First-principles data

When hole carriers in SrAl₂SiO₃N₂ (P2₁2₁2₁) is calculated with r2SCAN + SOC (remark: The holes are so heavy that they may hop rather than move in bands, which the calculation assumes), the maximum power factor divided by relaxation time at 300 K is 6.6 ×10¹⁰ W/(m K² s), the maximum power factor divided by relaxation time at 600 K is 8.9 ×10¹⁰ W/(m K² s) and the maximum power factor divided by relaxation time at 900 K is 9.2 ×10¹⁰ W/(m K² s).
We ran r2SCAN + SOC on electrons in ZnBe2Se3 (Cc) and found that its maximum PF/τ at 300 K with a Seebeck coefficient of at least 100 μV/K in magnitude is 7.8 ×10¹⁰ W/(m K² s).